Computed values

- hexagonal lanthanum oxide (P$\bar{3}$m1, no. 164), nearest-neighbor H$_\text{i}$–Zr$_\text{La}$ pair: HSE pairing energy (Fermi level at the host's own trapped hole's level, positive means attraction) 0.43 eV, pairing energy (E$_F$ = E$_v$ + E$_g$/2, positive means attraction) 0.43 eV, pairing energy (n-type limit, E$_F$ = E$_c$, positive means attraction) 0.20 eV
- (011) C$_6$H$_6$CuN$_5$ surface (Pmmn, no. 59), outermost layer 3 H (out of CuH$_5$), subsurface C, N (out of C$_2$NH), C, C$_2$H (out of C$_2$NH), 2 N, N, half a layer of C, CuH$_2$ (out of CuH$_5$) and C: r2SCAN+rVV10 offset of occupied surface levels above the VB edge 0.11 eV, direction-averaged surface stress (tensile positive) -0.1 N/m
- Lu2Si2O7 (C2/m), interstitial Si, in the growth that favours it most: r2SCAN with HSE06 band edges (remark: further charges may be stable) E$_f$(q = -2, E$_F$ = E$_{VBM}$) 15.88 eV
- BaSc2Si3O10 (P21/m), (130) surface, ending in O over O and O: r²SCAN E$_{surf}$ 1.03 J/m^2